First-principles data

Bi diffusion along the Cu(111)/Ru(0001) coincidence interface (matched at 13:12 surface cells, rotated by 16.1°, Ru strained by -2.7% and -2.7%) was studied in DFT-PBEsol (remark: the same calculation in r2SCAN missed its lab check; an idealized interface), where its activation energy for migration of the Bi–vacancy pair on Cu sites along [-101] equals 1.26 eV and its activation energy for migration of the Bi–vacancy pair on Cu sites along [1-21] equals 1.26 eV.